gas-phase oxidative addition RhCp + CH3CH2I → Rh(C2H5)CpI by ωB97M-V//ωB97X-D3(BJ) (remark: this method missed its lab check on activation energies; backside and radical paths weren't searched) -> activation enthalpy ΔH‡ at 298 K for the triplet pathway from isolated reactants -41.4 kJ/mol
reaction Ti(CH3CH(CH2)CH3)CpCl2* → TiCpCl2* + CH3CH(CH2)CH3* on Al-terminated Al3Ti(110) by harmonic transition-state theory on optB88-vdW//rev-vdW-DF2 (remark: the same calculation in rev-vdW-DF2 missed its lab check on barriers; the saddle is mainly another motion than the bond's breaking) -> 200 °C forward rate constant, log10(k/s⁻¹) 5.8, 300 °C forward rate constant, log10(k/s⁻¹) 7.1, 400 °C forward rate constant, log10(k/s⁻¹) 8.0, log₁₀(k_−1/s⁻¹), reverse step, per site with θ = 1 for each reacting adsorbate, T = 300 °C -0.3
amorphous InGaZnO4 quenched at 270 K/ps, O atom (bonded to 2 In and 2 Zn; 2.89 Å from the defect) at interstitial H (charge +1; as a hydroxyl; nearest metals Zn at 2.4 Å, In at 2.6 Å, Ga at 2.6 Å, In at 2.8 Å and In at 2.9 Å) by LAK on r2SCAN geometries (remark: such values missed their lab check; a learned potential made the glass) -> C_Q (e²qQ/h) of ¹⁷O -1.89 MHz
alpha-germanium telluride, Au_Ge center by r2SCAN+rVV10 -> shortest Au–Te bond length, q = -1 2.78 Å, off-centre displacement of the Au atom at charge -1 0.29 Å